We ran DFT (PBEsol) on indium at the titanium position in gamma-CuTi-type TiAg (on 1 of 16 sublattice sites) and found that its near-Fermi-level density of states (DOS, window half-width ≈ 0.4 eV) is 0.600 states/eV per atom.